DFT results

Compound & Space group & System & Method & Remark & Result \\
\hline
O penetration into Pt(111) & - & O coverage 10.6 nm⁻² (5 per cell), least strongly bound atom, lowest-energy adsorption site → lowest-energy subsurface site (depth ≤ 2.15 Å), others stay on the surface & r2SCAN+rVV10 on rescaled rev-vdW-DF2 geometries & not checked against measurements; the layer reconstructs the surface, and other reconstructions may be lower & overall barrier (without zero-point energy) 1.88 eV \\
SiH$_2$Cl$_2$* → SiH$_2$Cl* + Cl* step on IrSi(011) with Si termination, axes b < a < c, and 5.1 F per nm² preadsorbed & - & slab area 1.57 × 10⁻¹⁴ cm² per cell & harmonic transition-state theory on r2SCAN+rVV10//rev-vdW-DF2 & the same calculation in rev-vdW-DF2 missed its lab check on clean surfaces' barriers; it may split as it lands; only an estimate, as no saddle converged & log10 of the forward rate constant in s⁻¹ (200 °C) 4.7; log10 of the forward rate constant in s⁻¹ (300 °C) 6.0; log10 of the forward rate constant in s⁻¹ (400 °C) 7.0 \\
amorphous In-Ga-Zn oxide (In:Ga:Zn = 1:4:1) & - & Zn atom (bonded to 5 O; to 4 O without the defect; 2.47 Å from the defect) at interstitial H (charge -1; as a hydroxyl; nearest metals Ga at 2.5 Å, Zn at 2.5 Å, Ga at 2.5 Å, Ga at 2.5 Å and Ga at 2.7 Å) & DFT (r2SCAN) & such values missed their lab check; a learned potential made the glass; metals trap two of the electrons, and in HSE06 such forms are almost never as stable as charge +1; includes a lasting rearrangement of the glass & quadrupole coupling C_Q of ⁶⁷Zn -14.9 MHz; field-gradient asymmetry η 0.59 \\
interstitial hydrogen close to the interface of o-Hf$_{0.5}$Zr$_{0.5}$O$_2$(100) with amorphous SiO$_2$ & - & 6.4 Å into the amorphous SiO2 from interface 1, bonded to 1 O at charge +1, bonded to 1 Si at charge -1, Fermi level at the VBM of orthorhombic Hf0.5Zr0.5O2, against H2 molecules & hybrid DFT (HSE06) & one site in one model; the H stays a proton, with its electrons on the stack's own atoms; not checked against measurements & formation energy (charge 0) 2.29 eV \\
reaction Ru(CH3)Cp(CO)2* → RuCp(CO)2* + CH3* on Ru(0001) precovered with 1.9 (Cp) per nm² & - & slab area 1.59 × 10⁻¹⁴ cm² per cell & harmonic transition-state theory on RPBE//rev-vdW-DF2 & may be too fast, as any rise to the separated fragments isn't counted; the reactant is unbound in this method, so this means little & log10 of the forward rate constant in s⁻¹ (200 °C) 6.9; log10 of the forward rate constant in s⁻¹ (300 °C) 7.9; log10 of the forward rate constant in s⁻¹ (400 °C) 8.7 \\
CHOH* → COH* + H* on Si-terminated HfSi(210) (b < c < a) & - & - & harmonic transition-state theory on optB88-vdW//rev-vdW-DF2 & the same calculation in rev-vdW-DF2 missed its lab check on barriers & log10 of the forward rate constant in s⁻¹ (200 °C) 1.8; log10 of the forward rate constant in s⁻¹ (300 °C) 3.8; log10 of the forward rate constant in s⁻¹ (400 °C) 5.2; log10 of the backward rate constant in s⁻¹ (300 °C, per site at unit coverages) 7.0 \\
α-aluminum oxide & - & lanthanum substituting for aluminum neighboring carbon substituting for aluminum (La$_\text{Al}$–C$_\text{Al}$), charge -2, spin 1/2, about C1 symmetry, nucleus: La with 10 O at 2.13 to 3.09 Å and 1 C at 2.78 Å, part of the defect, 2.78 Å from the atom with the most spin & hybrid DFT (HSE06) & - & net spin on the atom (in its Voronoi cell) 0.007 electrons; net d spin on the atom (in its PAW sphere) 0.002 electrons; net f spin on the atom (in its PAW sphere) 0.003 electrons \\
glassy GeSe$_2$ & - & one triplet O2 molecule, guest in the most stable position of one cell, its centre 3.61 Å from the nearest atom of the empty glass, nearest guest–host pair O–Se at 3.49 Å & rev-vdW-DF2 on r2SCAN+rVV10 geometries & not checked against measurements; a learned potential made the glass; the search can miss sites where the gas takes an electron or reacts & solution energy (from the free gas, negative if bound) -0.25 eV \\
Sn at the coincidence interface of Mo(110) with N-terminated TiN(111) & - & one solute atom per 0.98 nm², matched at 14:13 surface cells, rotated by 0.8°, TiN strained by 0.2% and -2.7% & RPBE & the same calculation in r2SCAN missed its lab check; an idealized interface, with no sites tried inside the TiN; the fracture surfaces are metastable & Rice-Wang change in the work of separation per solute atom (negative if embrittling) (solute on the Mo fracture surface) -2.34 eV \\
amorphous ternary oxide containing indium and gallium in a mole ratio of 1 to 5 & - & O atom (bonded to 1 In and 2 Ga; 3.04 Å from the defect) at interstitial H (charge -1; as H on metal; nearest metals Ga at 1.6 Å, Ga at 2.1 Å, In at 2.9 Å, Ga at 3.0 Å and Ga at 3.0 Å) & DFT (r2SCAN) & not checked against measurements; a learned potential made the glass; usually not the lowest form at this charge; without the cell's charged background, about 0.2 eV higher per unit of positive charge; with the core hole its sign may differ & initial-state O 1s binding-energy shift (relative to its element's mean in the defect-free film) -0.25 eV; initial-state O 1s binding-energy shift (relative to the same atom without the defect) -0.09 eV \\
surface reaction N$_2$O_ads → N$_2$_ads + O_ads on Rh(111) with 3.0 × 10¹⁴ cm⁻² of preadsorbed CH$_2$CHCH$_2$ & - & slab area 1.01 × 10⁻¹⁴ cm² per cell & r2SCAN+rVV10//rev-vdW-DF2 & not checked against measurements; the slab's lower magnetic state isn't used & reaction energy (each species adsorbed separately) -2.52 eV \\
amorphous oxide with a metal composition of In:Ga:Zn = 1:2:1 & - & O atom (bonded to 1 In, 1 Ga and 1 Zn; 2.76 Å from the defect) at interstitial H (charge -1; as H on metal; nearest metals Zn at 1.6 Å, Ga at 1.9 Å, Ga at 3.0 Å, Ga at 3.1 Å and Ga at 3.2 Å) & DFT (r2SCAN) & not checked against measurements; a learned potential made the glass; usually not the lowest form at this charge; without the cell's charged background, about 0.2 eV higher per unit of positive charge; with the core hole its sign may differ & initial-state O 1s binding-energy shift (relative to its element's mean in the defect-free film) -0.17 eV; initial-state O 1s binding-energy shift (relative to the same atom without the defect) -0.12 eV \\
amorphous In-Ga-Zn oxide (In:Ga:Zn = 4:1:1) & - & O atom (bonded to 4 In; 2.59 Å from the defect) at an O vacancy (charge +2; the missing O was bonded to 3 In and 2 Zn; nearest metals In at 2.3 Å, Zn at 2.5 Å, In at 2.5 Å, Zn at 2.5 Å and In at 2.6 Å) & DFT (r2SCAN) & such values missed their lab check; a learned potential made the glass; includes a lasting rearrangement of the glass & quadrupole coupling C_Q of ¹⁷O 3.73 MHz; field-gradient asymmetry η 0.23 \\
hydroxylated m-HfO$_2$(-111) (2.3 terminal OH and 2.3 μ-OH per nm²) & - & band of the O-H stretch of hydrogen-bonded OH bonded to two Hf (3 modes per cell) at the reacting site before the step O-H* + TiCl4 → O-TiCl3* + HCl, computational cell 1.3 nm² in area & rev-vdW-DF2 & such values missed their lab check in r2SCAN+rVV10 & harmonic wavenumber (intensity-weighted mean) 2946 cm-1 \\
GaSb (gallium antimonide) & F-43m & substitutional Be solute on the Ga site at a coherent (111) twin boundary, rotational twin, charge state -1 & PBEsol on r2SCAN geometries & not checked against measurements & segregation energy (on the site nearest the fault plane, negative if bound, from the side of the polar fault on which the guest's energy is lower) 0.040 eV; segregation energy (on the lowest site near the fault, negative if bound, from the side of the polar fault on which the guest's energy is lower) 0.008 eV \\
Ta$_2$N (ditantalum nitride) & P-31m & interstitial sulfur (S$_\text{i}$) diffusion, in its equilibrium configuration S kicks out a host N atom and occupies its site & r2SCAN+rVV10 on rescaled r2SCAN geometries & not checked against measurements; the lowest interstitial has a host atom off its site, which may take a high barrier to reach; in the undisturbed crystal it would dissolve less, bind to vacancies more strongly and perhaps move faster; reaching this path from the most stable site may cost more & migration barrier for diffusion within the (001) plane (without zero-point energy) 1.73 eV; migration barrier for diffusion within the (001) plane (with zero-point energy from r2SCAN) 1.69 eV \\
In interstitial in a-HfO$_2$ & - & averaged over the lowest-energy site in each cell & DD-PBE0 on r2SCAN geometries & not checked against measurements; a learned potential made the glass & transition level above valence band (+3/+1) 3.52 eV \\
F segregated at the Σ5 (310)[001] symmetric tilt grain boundary in fcc Au & - & solute concentration at the boundary of 1 atom/0.54 nm² & DFT-PBEsol & the same calculation in r2SCAN missed its lab check & segregation energy from a substitutional site in bulk Au (negative if bound) (most stable site) -0.38 eV \\
amorphous oxide with a metal composition of In:Ga:Zn = 5:1:3 & - & O atom (bonded to 3 In and 1 Zn at 2.00 to 2.27 Å), pristine, quenched model 6 & DFT (r2SCAN) & such values missed their lab check; a learned potential made the glass & quadrupole coupling C_Q of ¹⁷O -2.16 MHz; field-gradient asymmetry η 0.87 \\
CdTe (cadmium telluride) & F-43m & Al substituting for Cd at the Cd core of a 30° Shockley partial, Burgers vector 1/6⟨112⟩, line along ⟨110⟩, glide plane (111), core structure: glide set, unreconstructed, one defect per 18.5 Å of line & HSE06 on r2SCAN geometries & not checked against measurements & most stable charge state (at the core, Fermi level at mid-gap) 1 e; most stable charge state (in the bulk, Fermi level at mid-gap) 1 e \\
Nb (niobium) & Im-3m & random distribution of interstitial fluorine, N$_{defects}$/N$_{sites}$ = 6.0/100 & r2SCAN on PBEsol geometries & - & rough share of the projected density of states at the Fermi level (on Nb) 100 %; rough share of the projected density of states at the Fermi level (on F) 0.0 % \\
V_O in amorphous In-Zn-O (In:Zn = 5:1 at. ratio) & - & E$_F$ at the CBM, referenced to ½O$_2$ & DD-PBE0 & a learned potential made the glass; not checked against measurements & standard deviation over sites of the formation energy (charge +2) 0.60 eV \\
H interstitial near the amorphous HfO$_2$/amorphous Al$_2$O$_3$ interface & - & depth 1.1 Å in a-Al$_2$O$_3$ from interface 1, 1 O bonds at charge +1, 1 Al + 1 Hf bonds at charge -1, Fermi level at the a-HfO$_2$ valence-band maximum, referenced to H$_2$ molecules & hybrid DFT (HSE06) & one site in one model; not checked against measurements & formation energy (charge 0) 2.36 eV; formation energy (charge -1) 4.39 eV \\
clean (111) surface of copper & - & band of the symmetric Cu-C stretch of C bonded to three Cu and O (mixed with the motion of the slab's own bonds; skeletal bend at Cu bonded to C and 9 Cu; one mode per cell) at the reacting site after the step Mo(CO)6 → Mo(CO)5* + CO*, computational cell 0.9 nm² in area & r2SCAN+rVV10 & not checked against measurements; the product may have lower forms & infrared intensity (per cell, field normal to the surface) 0.1 km/mol \\
a-InGaZnO$_4$ obtained at a quenching rate of 3 K ps⁻¹ & - & O atom (bonded to 3 In and 1 Zn; 2.66 Å from the defect) at an O vacancy with one H 4.4 Å away (charge +1; as H on metal; the missing O was bonded to 2 Ga and 1 Zn; the metals nearest to the vacant site are Ga at 1.8 Å, Ga at 2.0 Å, Zn at 2.7 Å, Zn at 2.9 Å and Zn at 3.2 Å) & DFT (r2SCAN) & not checked against measurements; a learned potential made the glass; without the cell's charged background, about 0.2 eV higher per unit of positive charge; with the core hole its sign may differ & initial-state O 1s binding-energy shift (relative to its element's mean in the defect-free film) -0.12 eV; initial-state O 1s binding-energy shift (relative to the same atom without the defect) -0.25 eV \\
ScAl & Pm-3m & Ar trapped at a vacancy of Al, Ar next to 8 Sc and 1 Al, including the vacancy's formation, Ar taken from Ar gas, removed Al referred to the pure element & PBEsol on rescaled r2SCAN geometries & not checked against measurements & solution energy (without zero-point energy) 5.28 eV; solution energy (with zero-point energy from r2SCAN) 5.31 eV \\
zinc-blende GeSi & - & gold substituting for silicon (Au$_\text{Si}$), ordered structure, +1 charge state & hybrid DFT (HSE06) & rough, as its electronic state depends on the k-points; rough, as an atom is too loosely held to be harmonic; the force constants are rough & on-site force constant of Au (softest direction) 6.6 eV/Å²; on-site force constant of Au (intermediate direction) 6.6 eV/Å²; on-site force constant of Au (stiffest direction) 11.9 eV/Å² \\
silicon (100) surface in the 2×1 reconstruction with one chlorine atom bonded to each dimer atom & - & reacted Hf(MeCp)2Me(OMe) (split into C13H17ClHfO (with Cl from the slab, with no bond to the surface) and CH3 (on Si)), θ = 0.42 nm⁻² & r2SCAN on r2SCAN+rVV10 geometries & other products may be lower & shift of the vacuum level by the adsorbate (relative to the adsorbate-free surface) -0.34 eV \\
amorphous ternary oxide containing gallium and zinc in a mole ratio of 1 to 1 & - & O atom (bonded to 2 Ga and 1 Zn; 3.69 Å from the defect) at interstitial H (charge -1; as H on metal; nearest metals Zn at 1.6 Å, Ga at 1.8 Å, Zn at 2.4 Å, Ga at 3.0 Å and Zn at 3.1 Å) & DFT (r2SCAN) & such values missed their lab check; a learned potential made the glass; usually not the lowest form at this charge; the sign means little, as η is near 1 & quadrupole coupling C_Q of ¹⁷O 3.93 MHz; field-gradient asymmetry η 0.96 \\
amorphous oxide with a metal composition of In:Ga:Zn = 5:1:6 & - & O atom (bonded to 3 In; 2.85 Å from the defect) at an O vacancy holding one H (charge +1; as H on metal; the missing O was bonded to 2 In and 2 Zn; nearest metals Zn at 1.7 Å, In at 2.0 Å, In at 2.6 Å, Zn at 2.8 Å and Zn at 3.0 Å) & LAK on r2SCAN geometries & such values missed their lab check; a learned potential made the glass & quadrupole coupling C_Q of ¹⁷O 4.23 MHz \\
rutile titanium dioxide & - & osmium substituting for titanium (Os$_\text{Ti}$), charge 0, spin 1, about D2h symmetry, nucleus: Ti with 6 O at 1.92 to 1.97 Å, 3.59 Å from the atom with the most spin, mean of 4 alike & hybrid DFT (HSE06) & - & net spin on the atom (in its Voronoi cell) 0.003 electrons; net d spin on the atom (in its PAW sphere) 0.003 electrons \\
the reaction SiH3N(CH3)2* → SiH2N(CH3)2* + H* on Ru/Si-terminated CsCl-type RuSi(110) precovered with 4.1 N(CH3)2 per nm² & - & 0.97 nm² cell & harmonic transition-state theory on optB88-vdW//rev-vdW-DF2 & the same calculation in rev-vdW-DF2 missed its lab check on clean surfaces' barriers; the surface itself rearranges; the layer rearranges into a higher form than its reference, and a lower one may exist; a pose with a barely broken bond is lower; an adsorbed state may be short-lived; an earlier saddle may be higher; may be too fast, as any rise to the separated fragments isn't counted & log10 of the forward rate constant in s⁻¹ (200 °C) 13.0; log10 of the forward rate constant in s⁻¹ (300 °C) 13.1; log10 of the forward rate constant in s⁻¹ (400 °C) 13.1 \\